First-principles data

InGa4P3Bi2 in R3m, on the lattice of InGa4As3Bi2; DFT-PBEsol; calculated energy band gap: 0.00 eV
orthorhombic In5Zn in Pmma, no. 51; DFT-PBEsol; calculated energy band gap: 0.00 eV
Re2AlGaSi2 in I-4m2; DFT (LDA); calculated energy band gap: 0.26 eV
tetragonal Sr2IrPtSi2 in P-4m2, no. 115, +3.6% [100]/[001] shear strain; rSCAN; calculated energy band gap: 0.00 eV
tetragonal Hf3ScBi2 in P-4m2, no. 115; rSCAN; calculated energy band gap: 0.00 eV
tetragonal Co3Cu2Pd2Ni in P-4m2, no. 115, in the Co3Pt2Pd2Ni lattice; DFT (r2SCAN); calculated energy band gap: 0.00 eV
trigonal Ni2In3 in P-3m1, no. 164; SCAN; calculated energy band gap: 0.00 eV
orthorhombic TaSe5 in Cmcm, no. 63, at 1.5 gigapascals; HISS; calculated energy band gap: 0.00 eV